First-principles data

Formula; Case; Method; Remark; Kinetic isotope effect on the reverse rate, hydrogen over deuterium (at 125 °C); Kinetic isotope effect on the reverse rate, hydrogen over deuterium (at 400 °C)
an N vacancy near the interface of HfO2 on GaN(0001); 0.9 Å into the GaN from interface 2, the N face, (000-1), of GaN against HfO2, total charge +2, reaction: H in the N vacancy → the vacancy + H on a nearby anion; r2SCAN + harmonic transition-state theory; "one path at one site in one model; the products have a lower arrangement; only H's modes are counted; no tunnelling; not checked against measurements"; 5.0; 2.6
O vacancy near the SiO2/strained-Si0.75Ge0.25(001) interface, strain set by Si; 2.0 Å into the amorphous SiO2 from interface 1, total charge +1, reaction: among the atoms of Si-H-Si, a step that breaks Si-H and forms Si-Si and O-H; r2SCAN + harmonic transition-state theory; "one path at one site in one model; a more direct path may be much lower; the products have a lower arrangement; only H's modes are counted; no tunnelling; not checked against measurements"; 4.5; 2.6
regular O atom near the interface of amorphous SiO2 on rutile SnO2(101); 3.7 Å into the amorphous SiO2 from interface 1, total charge +1, reaction: O-H → H on another O, sought towards the channel's middle; r2SCAN + harmonic transition-state theory; "one path at one site in one model; a higher saddle may be missing; only H's modes are counted; no tunnelling; not checked against measurements"; 1.3; 1.3
SiO2 on Si0.5Ge0.5(001) pseudomorphic to Si; Si dangling bond (backed by two Si and one Ge, a centre of the Pb family) near the interface, 0.9 Å into the Si0.5Ge0.5 from interface 1, total charge 0, reaction: Si• + HCl → Si-Cl + H; r2SCAN + harmonic transition-state theory; "one path at one site in one model; a route with other bond changes is lower; the released atom ends up bonded, not free; the products have a lower arrangement; only H's modes are counted; no tunnelling; not checked against measurements"; 3.2; 2.0
a Ga dangling bond (backed by two As and one O) near the interface of Al2O3 on cation-terminated In0.5Ga0.5As(001); 0.5 Å into the In0.5Ga0.5As from interface 1, the upper cation-terminated (001) face of In0.5Ga0.5As against Al2O3, total charge 0, reaction: among the atoms of Ga• + HCl, a step that breaks As-In, In-O, O-Al and Cl-H and forms In-O, In-Cl, Ga-H and Al-O; r2SCAN + harmonic transition-state theory; "one path at one site in one model; a more direct path may be much lower; an end point may not be fully relaxed; only H's modes are counted; no tunnelling; not checked against measurements"; 2.6; 1.9
regular Si-O bond near the interface of SiO2 on relaxed Si0.25Ge0.75(001); 0.4 Å into the Si0.25Ge0.75 from interface 1, total charge 0, reaction: Si-O + H2 → Si-H + H-O; r2SCAN + harmonic transition-state theory; "one path at one site in one model; the products have a lower arrangement; only H's modes are counted; no tunnelling; not checked against measurements"; 4.4; 2.7